Simulation summary

At the ωB97M-V//ωB97X-D3(BJ) level, the gas-phase ligand transfer SiH[N(CH3)2]3 + GeH4 → SiH2[N(CH3)2]2 + GeH3N(CH3)2 shows a Eckart tunneling factor at the highest transition state (100 °C) of 1.1, a Eckart tunneling factor at the highest transition state (200 °C) of 1, a Eckart tunneling factor at the highest transition state (300 °C) of 1 and a Eckart tunneling factor at the highest transition state (400 °C) of 1.
According to ωB97M-V//ωB97X-D3(BJ), the gas-phase ligand-exchange reaction PtF6 + SiH2Cl2 → PtClF5 + SiH2ClF has a Eckart tunneling factor at the highest transition state (100 °C) of 1, a Eckart tunneling factor at the highest transition state (200 °C) of 1, a Eckart tunneling factor at the highest transition state (300 °C) of 1 and a Eckart tunneling factor at the highest transition state (400 °C) of 1.
According to ωB97M-V//ωB97X-D3(BJ), the gas-phase protolysis Cu(dmap)2 + N2H4 → Cu(NH2NH)(dmap) + Hdmap (Hdmap: 1-dimethylamino-2-propanol, dmap: 1-dimethylamino-2-propoxide) has a Eckart tunneling factor at the highest transition state (100 °C) of 1, a Eckart tunneling factor at the highest transition state (200 °C) of 1, a Eckart tunneling factor at the highest transition state (300 °C) of 1 and a Eckart tunneling factor at the highest transition state (400 °C) of 1.
At the ωB97M-V//ωB97X-D3(BJ) level, the reaction of SiHCl3 with CH3CH2OH to form SiCl3OCH2CH3 and H2 in the gas phase shows a Eckart tunneling factor at the highest transition state (100 °C) of 4.4, a Eckart tunneling factor at the highest transition state (200 °C) of 2.3, a Eckart tunneling factor at the highest transition state (300 °C) of 1.7 and a Eckart tunneling factor at the highest transition state (400 °C) of 1.5.
According to ωB97M-V//ωB97X-D3(BJ), the reaction of Zr(NH2)Cl3 with NH3 to form Zr(NH2)2Cl2 and HCl in the gas phase has a Eckart tunneling factor at the highest transition state (100 °C) of 1, a Eckart tunneling factor at the highest transition state (200 °C) of 1, a Eckart tunneling factor at the highest transition state (300 °C) of 1 and a Eckart tunneling factor at the highest transition state (400 °C) of 1.
At the ωB97M-V//ωB97X-D3(BJ) level, the gas-phase ligand exchange Ti(CH3)2I2 + Al(CH3)3 → Ti(CH3)3I + Al(CH3)2I shows a Eckart tunneling factor at the highest transition state (100 °C) of 1.2, a Eckart tunneling factor at the highest transition state (200 °C) of 1.1, a Eckart tunneling factor at the highest transition state (300 °C) of 1.1 and a Eckart tunneling factor at the highest transition state (400 °C) of 1.1.
At the ωB97M-V//ωB97X-D3(BJ) level, the gas-phase reaction Hf(CH3O)(MeCp)2(CH3) + cyclo[OSiH2OSiH2] → Hf(OSiH2OSiH2(cyclo[C(CH3)CHCHCHCH]))(CH3O)(MeCp)(CH3) (second reactant: a molecular model of a siloxane ring of two Si; surface modeled: silica) shows a Eckart tunneling factor at the highest transition state (100 °C) of 1, a Eckart tunneling factor at the highest transition state (200 °C) of 1, a Eckart tunneling factor at the highest transition state (300 °C) of 1 and a Eckart tunneling factor at the highest transition state (400 °C) of 1.
At the ωB97M-V//ωB97X-D3(BJ) level, the gas-phase abstraction Ru(cymene)(tmm) + CH3 → Ru(cyclo[C(CH(CH3)2)CHCHC(CH2)CHCH])(tmm) + CH4 (cymene: p-cymene, tmm: trimethylenemethane) shows a Eckart tunneling factor at the highest transition state (100 °C) of 12, a Eckart tunneling factor at the highest transition state (200 °C) of 4.2, a Eckart tunneling factor at the highest transition state (300 °C) of 2.6 and a Eckart tunneling factor at the highest transition state (400 °C) of 2.
At the ωB97M-V//ωB97X-D3(BJ) level, the gas-phase protolysis Mo(N(CH3)2)4 + (CH3)3CNH2 → Mo((CH3)3CNH)(N(CH3)2)3 + HN(CH3)2 shows a Eckart tunneling factor at the highest transition state (100 °C) of 1.4, a Eckart tunneling factor at the highest transition state (200 °C) of 1.2, a Eckart tunneling factor at the highest transition state (300 °C) of 1.1 and a Eckart tunneling factor at the highest transition state (400 °C) of 1.1.
At the ωB97M-V//ωB97X-D3(BJ) level, the gas-phase ligand-exchange reaction BBr3 + GeH4 → BHBr2 + GeH3Br shows a Eckart tunneling factor at the highest transition state (100 °C) of 1, a Eckart tunneling factor at the highest transition state (200 °C) of 1, a Eckart tunneling factor at the highest transition state (300 °C) of 1 and a Eckart tunneling factor at the highest transition state (400 °C) of 1.
At the ωB97M-V//ωB97X-D3(BJ) level, the gas-phase abstraction from the tin complex Sn(N(CH3)2)4 by CH3, yielding Sn(CH3NCH2)(N(CH3)2)3 and CH4 shows a Eckart tunneling factor at the highest transition state (100 °C) of 4.2, a Eckart tunneling factor at the highest transition state (200 °C) of 2.4, a Eckart tunneling factor at the highest transition state (300 °C) of 1.8 and a Eckart tunneling factor at the highest transition state (400 °C) of 1.5.
According to ωB97M-V//ωB97X-D3(BJ), the gas-phase ligand-exchange reaction NiCl2 + SiH(CH3)3 → NiHCl + SiCl(CH3)3 has a Eckart tunneling factor at the highest transition state (100 °C) of 1, a Eckart tunneling factor at the highest transition state (200 °C) of 1, a Eckart tunneling factor at the highest transition state (300 °C) of 1 and a Eckart tunneling factor at the highest transition state (400 °C) of 1.
According to ωB97M-V//ωB97X-D3(BJ), the gas-phase ligand-exchange reaction BCl(CH2CH3)2 + Zn(C2H5)2 → B(CH2CH3)3 + Zn(C2H5)Cl has a Eckart tunneling factor at the highest transition state (100 °C) of 1, a Eckart tunneling factor at the highest transition state (200 °C) of 1, a Eckart tunneling factor at the highest transition state (300 °C) of 1 and a Eckart tunneling factor at the highest transition state (400 °C) of 1.
At the ωB97M-V//ωB97X-D3(BJ) (ωB97X-V for some structures) level, the gas-phase reaction MoO2Br2 + Si(NH2)4 → MoO2(NH2)Br + SiBr(NH2)3 (second reactant: a molecular model of an amino group; surface modeled: silicon nitride) (remark: another of the model's groups binds in the highest saddle, which may lie too low) shows a Eckart tunneling factor at the highest transition state (100 °C) of 1, a Eckart tunneling factor at the highest transition state (200 °C) of 1, a Eckart tunneling factor at the highest transition state (300 °C) of 1 and a Eckart tunneling factor at the highest transition state (400 °C) of 1.
At the ωB97M-V//ωB97X-D3(BJ) level, the gas-phase ligand-exchange reaction ZnH(C2H5) + SiH4 → ZnH2 + SiH3CH2CH3 shows a Eckart tunneling factor at the highest transition state (100 °C) of 1.1, a Eckart tunneling factor at the highest transition state (200 °C) of 1.1, a Eckart tunneling factor at the highest transition state (300 °C) of 1.1 and a Eckart tunneling factor at the highest transition state (400 °C) of 1.
At the ωB97M-V//ωB97X-D3(BJ) level, SnCl4 + CH3C(O)OH → Sn(CH3C(O)O)Cl3 + HCl (protonolysis, gas phase) shows a Eckart tunneling factor at the highest transition state (100 °C) of 1, a Eckart tunneling factor at the highest transition state (200 °C) of 1, a Eckart tunneling factor at the highest transition state (300 °C) of 1 and a Eckart tunneling factor at the highest transition state (400 °C) of 1.
At the ωB97M-V//ωB97X-D3(BJ) level, MoI4 + CH3CH(CH3)OH → Mo(CH3CH(CH3)O)I3 + HI (protonolysis, gas phase) shows a Eckart tunneling factor at the highest transition state (100 °C) of 1.5, a Eckart tunneling factor at the highest transition state (200 °C) of 1.3, a Eckart tunneling factor at the highest transition state (300 °C) of 1.2 and a Eckart tunneling factor at the highest transition state (400 °C) of 1.2.
At the ωB97M-V//ωB97X-D3(BJ) level, the reaction of MoOF4 with H2O2 to form MoO(OOH)F3 and HF in the gas phase shows a Eckart tunneling factor at the highest transition state (100 °C) of 1.3, a Eckart tunneling factor at the highest transition state (200 °C) of 1.2, a Eckart tunneling factor at the highest transition state (300 °C) of 1.1 and a Eckart tunneling factor at the highest transition state (400 °C) of 1.1.
At the ωB97M-V//ωB97X-D3(BJ) level, the gas-phase protolysis Rh(CH2CHCH2)3 + HBr → Rh(CH2CHCH2)2Br + CH3CHCH2 shows a Eckart tunneling factor at the highest transition state (100 °C) of 2.3, a Eckart tunneling factor at the highest transition state (200 °C) of 1.7, a Eckart tunneling factor at the highest transition state (300 °C) of 1.4 and a Eckart tunneling factor at the highest transition state (400 °C) of 1.3.
According to ωB97M-V//ωB97X-D3(BJ), the gas-phase oxidative addition NiCl2 + CH4 → NiH(CH3)Cl2 has a Eckart tunneling factor at the highest transition state (100 °C, triplet path) of 1, a Eckart tunneling factor at the highest transition state (200 °C, triplet path) of 1, a Eckart tunneling factor at the highest transition state (300 °C, triplet path) of 1 and a Eckart tunneling factor at the highest transition state (400 °C, triplet path) of 1.
At the ωB97M-V//ωB97X-D3(BJ) level, the gas-phase protolysis PtH(CH3)(cod) + H2 → PtH2(cod) + CH4 (cod: 1,5-cyclooctadiene) shows a Eckart tunneling factor at the highest transition state (100 °C) of 1.9, a Eckart tunneling factor at the highest transition state (200 °C) of 1.5, a Eckart tunneling factor at the highest transition state (300 °C) of 1.3 and a Eckart tunneling factor at the highest transition state (400 °C) of 1.2.
According to ωB97M-V//ωB97X-D3(BJ) (ωB97X-V for some structures), the gas-phase insertion reaction of SiCl2 with RuCl2(CO)3 giving Ru(SiCl3)Cl(CO)3 has a Eckart tunneling factor at the highest transition state (100 °C) of 1, a Eckart tunneling factor at the highest transition state (200 °C) of 1, a Eckart tunneling factor at the highest transition state (300 °C) of 1 and a Eckart tunneling factor at the highest transition state (400 °C) of 1.
According to ωB97M-V//ωB97X-D3(BJ), the oxidative addition reaction Pt(CH3)2(CO) + N2H4 → Pt(CH3)2(NH2)2(CO) in the gas phase (remark: spin-contaminated) has a Eckart tunneling factor at the highest transition state (100 °C) of 1.4, a Eckart tunneling factor at the highest transition state (200 °C) of 1.3, a Eckart tunneling factor at the highest transition state (300 °C) of 1.2 and a Eckart tunneling factor at the highest transition state (400 °C) of 1.1.
At the ωB97M-V//ωB97X-D3(BJ) level, the gas-phase abstraction ScCp2Cl + CH3 → ScCp2 + CH3Cl shows a Eckart tunneling factor at the highest transition state (100 °C) of 1, a Eckart tunneling factor at the highest transition state (200 °C) of 1, a Eckart tunneling factor at the highest transition state (300 °C) of 1 and a Eckart tunneling factor at the highest transition state (400 °C) of 1.
At the ωB97M-V//ωB97X-D3(BJ) level, the gas-phase protolysis SiCl(CH3)3 + CH3C(O)OH → SiCl(CH3)2(OC(CH3)(O)) + CH4 shows a Eckart tunneling factor at the highest transition state (100 °C) of 2.5, a Eckart tunneling factor at the highest transition state (200 °C) of 1.7, a Eckart tunneling factor at the highest transition state (300 °C) of 1.4 and a Eckart tunneling factor at the highest transition state (400 °C) of 1.3.
According to ωB97M-V//ωB97X-D3(BJ), the reaction of SiBr4 with CH3CH(CH3)OH to form SiBr3OCH(CH3)2 and HBr in the gas phase has a Eckart tunneling factor at the highest transition state (100 °C) of 1, a Eckart tunneling factor at the highest transition state (200 °C) of 1, a Eckart tunneling factor at the highest transition state (300 °C) of 1 and a Eckart tunneling factor at the highest transition state (400 °C) of 1.
At the ωB97M-V//ωB97X-D3(BJ) level, the gas-phase reaction between WO2Cl2 and SiCl3 yielding WO2Cl and SiCl4 by abstraction shows a Eckart tunneling factor at the highest transition state (100 °C) of 1, a Eckart tunneling factor at the highest transition state (200 °C) of 1, a Eckart tunneling factor at the highest transition state (300 °C) of 1 and a Eckart tunneling factor at the highest transition state (400 °C) of 1.
At the ωB97M-V//ωB97X-D3(BJ) level, the gas-phase abstraction Ga(C2H5)3 + Br → Ga(C2H4)(C2H5)2 + HBr shows a Eckart tunneling factor at the highest transition state (100 °C) of 1, a Eckart tunneling factor at the highest transition state (200 °C) of 1, a Eckart tunneling factor at the highest transition state (300 °C) of 1 and a Eckart tunneling factor at the highest transition state (400 °C) of 1.
At the ωB97M-V//ωB97X-D3(BJ) level, the gas-phase addition OsO4 + HF → OsO3(OH)F shows a Eckart tunneling factor at the highest transition state (100 °C) of 1.8, a Eckart tunneling factor at the highest transition state (200 °C) of 1.4, a Eckart tunneling factor at the highest transition state (300 °C) of 1.3 and a Eckart tunneling factor at the highest transition state (400 °C) of 1.2.
According to ωB97M-V//ωB97X-D3(BJ), the gas-phase protolysis Ti(OH)F3 + H2O → Ti(OH)2F2 + HF has a Eckart tunneling factor at the highest transition state (100 °C) of 1, a Eckart tunneling factor at the highest transition state (200 °C) of 1, a Eckart tunneling factor at the highest transition state (300 °C) of 1 and a Eckart tunneling factor at the highest transition state (400 °C) of 1.
According to ωB97M-V//ωB97X-D3(BJ), the gas-phase protolysis TaH3Cp2 + PH3 → TaH3(PH2)Cp + CpH has a Eckart tunneling factor at the highest transition state (100 °C) of 1.6, a Eckart tunneling factor at the highest transition state (200 °C) of 1.4, a Eckart tunneling factor at the highest transition state (300 °C) of 1.2 and a Eckart tunneling factor at the highest transition state (400 °C) of 1.2.
At the ωB97M-V//ωB97X-D3(BJ) level, the gas-phase ligand exchange RhCl3 + SiH2I2 → RhCl2I + SiH2ClI shows a Eckart tunneling factor at the highest transition state (100 °C, singlet path) of 1, a Eckart tunneling factor at the highest transition state (200 °C, singlet path) of 1, a Eckart tunneling factor at the highest transition state (300 °C, singlet path) of 1 and a Eckart tunneling factor at the highest transition state (400 °C, singlet path) of 1.